Computed values

* PbTiO₃ (lead titanate) in P4mm: LDA total (electronic + ionic) dielectric constant 143.6 [expt.: static permittivity = 200 (ceramic, approximate)]
* Ga₂PAs in Pmn2₁: PBEsol (remark: doubtful) total (electronic + ionic) dielectric constant 14.1
* cinnabar-type mercuric oxide: PBE+D3(BJ) total (electronic + ionic) dielectric constant 12.2 [expt.: HgO (Pnma): static permittivity = 12.6 (298 K, red form, at 100 kHz)]
* ferroelectric cesium dihydrogen phosphate, (001) biaxial strain, ε = -1.6%: PBEsol total (electronic + ionic) dielectric constant 7.6 [expt.: unstrained CsH2PO4 (P21/m): static permittivity = 6.15 (285 K, at 9.5 GHz)]